Mo3WP6As2 (Cm), point defect Mo_P[0] (site 3 of 6), vs. pure elements, 36 atoms/cell / DFT-HSE06 (remark: doubtful: it includes the strain energy of another functional's geometry) / E_f: 2.87 eV
GaRhMg2 (P6_3/mmc), point defect Rh_i[0], vs. pure elements, 32 atoms/cell / r2SCAN+SOC (remark: doubtful: it includes the strain energy of another functional's geometry) / E_f: -1.56 eV
Ca3Mg2Au3 (P63/mcm), neutral Mg-on-Ca antisite, 32-atom cell, from the pure elements / PET-OMat-S (machine-learned potential) / E_f: 0.40 eV
Engel's salt (KMgH9C2O10), point defect V_H[0] (site 4 of 5), vs. pure elements, 46 atoms/cell / r2SCAN+D3(BJ)-ATM (remark: doubtful: it includes the strain energy of another functional's geometry) / E_f: 3.20 eV
Rh6CaGe3Sb (P-6m2), point defect V_Rh[0] (11-fold site), vs. pure elements, 33 atoms/cell / DFT-HSE06 (remark: doubtful: it includes the strain energy of another functional's geometry) / E_f: 2.07 eV
ZnLaSi (I-4m2), point defect La_i[0], vs. pure elements, 30 atoms/cell / DFT-PBEsol / E_f: 2.79 eV
Ni4GeSi (P4mm), point defect V_Ni[0] (5-fold site), vs. pure elements, 24 atoms/cell / TM (remark: doubtful: it includes the strain energy of another functional's geometry) / E_f: 1.31 eV
ZrSn4S2Se8 (P3m1), neutral Se vacancy (site 5 of 8), 45-atom cell, from the pure elements / HSE06+D3(BJ) (remark: doubtful: it includes the strain energy of another functional's geometry) / E_f: 1.66 eV
Al6CuAg (Fm-3m), point defect O_i[0], vs. pure elements, 32 atoms/cell / DFT-HSE06 (remark: doubtful: it includes the strain energy of another functional's geometry) / E_f: -3.32 eV
ScK2CsP2O8 (P-3m1), point defect H_i[0], vs. pure elements, 28 atoms/cell / SOGGA (remark: doubtful: it includes the strain energy of another functional's geometry) / E_f: 2.63 eV
MgLa2Sn9 (P4/mmm), neutral Mg-on-La antisite, 24-atom cell, from the pure elements / MS-PBEl (remark: doubtful: it includes the strain energy of another functional's geometry) / E_f: 2.42 eV
K2MoO3S (C2/m), neutral O vacancy (2-fold site), 28-atom cell, from the pure elements / DFT-HSE06 / E_f: 4.58 eV
Pd9CrTa2 (P4/mmm), point defect B_i[0], vs. pure elements, 24 atoms/cell / vdW-DF2 (remark: doubtful: it includes the strain energy of another functional's geometry) / E_f: 2.42 eV
SnGeSi (P-3m1), point defect Si_Sn[0], vs. pure elements, 24 atoms/cell / DFT-HSE06 (remark: doubtful: it includes the strain energy of another functional's geometry) / E_f: -0.23 eV
Zn2Au2Ba3As4 (P-3m1), point defect V_Ba[0] (next to 6 As and 6 Au), vs. pure elements, 33 atoms/cell / AM05 (remark: doubtful: it includes the strain energy of another functional's geometry) / E_f: 4.45 eV
Al2Bi2SrO7 (R32), point defect V_Bi[0], vs. pure elements, 48 atoms/cell / DFT-r2SCAN / E_f: 7.56 eV
La2GeBr2 (P-3m1), point defect Br_i[0], vs. pure elements, 35 atoms/cell / rVV10 / E_f: -0.92 eV
Sn3Sc10Sb3 (P-62m), point defect V_Sb[0], vs. pure elements, 32 atoms/cell / DFT (LDA) (remark: doubtful: it includes the strain energy of another functional's geometry) / E_f: 4.43 eV
Hf2CSn (R3m), point defect V_Hf[0] (site 1 of 2), vs. pure elements, 28 atoms/cell / SevenNet-0 (machine-learned potential) / E_f: 3.72 eV
SnPd6Ba2P (R-3m), point defect V_Ba[0], vs. pure elements, 30 atoms/cell / BEEF-vdW (remark: doubtful: it includes the strain energy of another functional's geometry) / E_f: 3.27 eV
GaAl3P4 (Amm2), neutral P vacancy (next to 4 Al), 32-atom cell, from the pure elements / PET-OMat-S (machine-learned potential) / E_f: 3.83 eV
CuAuCa2 (P4/mmm), point defect V_Au[0], vs. pure elements, 32 atoms/cell / DFT-PBEsol / E_f: 1.54 eV
Zr5P2Se4 (C2/m), neutral Zr vacancy (site 2 of 3), 33-atom cell, from the pure elements / rVV10 / E_f: 1.86 eV
Rb2TeSe2 (Cc), point defect Se_Te[0], vs. pure elements, 30 atoms/cell / DFT-PBEsol / E_f: 0.14 eV
PtCa2Si (R3m), point defect V_Si[0], vs. pure elements, 28 atoms/cell / DFT-PBEsol / E_f: 2.03 eV
GaIn7P3As5 (P1), point defect As_In[0] (site 6 of 7), vs. pure elements, 32 atoms/cell / DFT-r2SCAN / E_f: 2.20 eV
Zn2CuTi3 (P4/mmm), point defect V_Ti[0] (next to 4 Cu, 4 Ti and 4 Zn), vs. pure elements, 24 atoms/cell / DFT-PBEsol / E_f: 2.26 eV
PtCa2O4 (Cmmm), point defect V_Ca[0], vs. pure elements, 28 atoms/cell / DFT (LDA) (remark: doubtful: it includes the strain energy of another functional's geometry) / E_f: 7.82 eV
Y8Si3Te3Se (R-3m), neutral Y vacancy (6-fold site), 30-atom cell, from the pure elements / PET-OMat-S (machine-learned potential) / E_f: 3.93 eV
W2S2SeTe (P3m1), point defect V_S[0] (site 3 of 4), vs. pure elements, 36 atoms/cell / DFT (LDA) (remark: doubtful: it includes the strain energy of another functional's geometry) / E_f: 3.97 eV
La5Sn3Br (P63/mcm), neutral Sn-on-Br antisite, 36-atom cell, from the pure elements / DFT-r2SCAN / E_f: 2.97 eV
AlGa3Ca (I4mm), point defect Ga_Al[0], vs. pure elements, 25 atoms/cell / DFT-r2SCAN / E_f: -0.23 eV